Calculated properties

crystal  case  theory  ground-state partial charge on hafnium from Bader analysis [e]  change in Hf Bader charge relative to the perfect crystal [e]
m-HfO2  O–O complex (O_i–O_i), charge +2, atom: Hf with 8 O at 2.05 to 2.29 Å, 2.3 Å from the defect  DFT (r2SCAN)  2.63  -0.02